- cubic AlAuCuPd (space group F-43m): r2SCAN number of electrons in occupied 4d states per Pd atom 9.4, E$_{F}$-referenced center of mass of the occupied Pd 4d partial DOS -3.38 eV, number of electrons in occupied 3d states per Cu atom 9.8, E$_{F}$-referenced center of mass of the occupied Cu 3d partial DOS -2.70 eV, number of electrons in occupied 5d states per Au atom 9.6, E$_{F}$-referenced center of mass of the occupied Au 5d partial DOS -5.61 eV